When the gas-phase reaction Mo(NtBu)2(StBu)2 → Mo(NtBu)2(StBu) + StBu is calculated with PBE0-D3(BJ), the length of the Mo-S bond to the dissociating ligand before dissociation is 2.333 Å, the total Wiberg-Mayer bond order to the leaving ligand is 0.90, the compliance-based force constant of the bond that breaks is 207 N/m, the total Bader charge of the departing ligand in the reactant complex is -0.41 e and the bond snapping energy (electronic, unrelaxed fragments) is 358 kJ/mol.